Calculated properties

PBEsol run on InGaSb2 (space group F-43m) finished: energy relative to the P-4m2 order = 6.153 meV/atom
AM05 run on Zn2SSe (space group R3m) finished: energy relative to the P-4m2 order = 2.840 meV/atom
PET-OMat-S+D3(BJ) (machine-learned potential) run on AlI4Li (space group Pban, No. 50) finished: energy relative to the P-4m2 order = -253.9 meV/atom
PBE run on ordered Cd0.5Zn0.5S (space group F-43m, No. 216) finished: energy relative to the P-4m2 order = 14.37 meV/atom
PBE run on ordered In0.5Al0.5Sb (space group F-43m, No. 216) finished: energy relative to the P-4m2 order = 7.837 meV/atom
PET-OMAD-S (machine-learned potential) run on ordered Ga0.5Al0.5P (space group F-43m, No. 216) finished: energy relative to the P-4m2 order = -1.168 meV/atom
GFN1-xTB (tight binding) run on ordered In0.5Al0.5P (space group F-43m, No. 216) finished: energy relative to the P-4m2 order = 0.334 meV/atom
SCAN run on Ga2NP (space group P-4m2, No. 115), P222-ordered (remark: doubtful: it includes the strain energy of another functional's geometry) finished: energy relative to the P-4m2 order = -0.064 meV/atom
PBE run on In2SbAs (space group F-43m) (remark: doubtful: it includes the strain energy of another functional's geometry) finished: energy relative to the P-4m2 order = 3.227 meV/atom
PBEsol run on ordered AlP0.5As0.5 (space group R3m, No. 160) finished: energy relative to the P-4m2 order = 1.515 meV/atom
PBE run on ordered In0.25Ga0.75Sb (space group I-42m, No. 121), I-42m-ordered (remark: doubtful: it includes the strain energy of another functional's geometry) finished: energy relative to the P-4m2 order = -1.642 meV/atom
TPSS run on ordered In0.5Sc0.5N (space group R3m, No. 160) (remark: doubtful: it includes the strain energy of another functional's geometry) finished: energy relative to the P-4m2 order = -2.147 meV/atom
RPBE run on ordered In0.75Al0.25P (space group I212121, No. 24) finished: energy relative to the P-4m2 order = -6.962 meV/atom
r2SCAN run on ordered GaP0.5As0.5 (space group Ima2, No. 46) (remark: doubtful: it includes the strain energy of another functional's geometry) finished: energy relative to the P-4m2 order = 0.687 meV/atom
LDA run on GaAlSb2 (space group F-43m) finished: energy relative to the P-4m2 order = -0.781 meV/atom
PBEsol run on CdN2RbY (space group Pm, No. 6) finished: energy relative to the P-4m2 order = 67.18 meV/atom
PBE run on Ag2K3O2Rb3 (space group P4mm, No. 99) finished: energy relative to the P-4m2 order = -0.505 meV/atom
PBEsol run on C2In2Ti3Zr3 (space group Pmmm, No. 47) (remark: doubtful: it includes the strain energy of another functional's geometry) finished: energy relative to the P-4m2 order = -30.08 meV/atom